Calculated properties

Calculations on Pb₂TiS₃Se₃ (space group No. 156) (using the TiSn₂S₃Se₃ cell parameters) with DFT (LDA) yield a density of states within about 0.2 eV of the Fermi level of 0.283 states/eV per atom.